{"compound": "MoPt3P5", "space_group": "Pca21", "method": "r2SCAN+rVV10", "average volume per atom [Å^3/atom]": 15.8}
{"compound": "ScVWO₇", "space_group": "C2/m", "method": "r2SCAN+rVV10", "average volume per atom [Å^3/atom]": 13.3}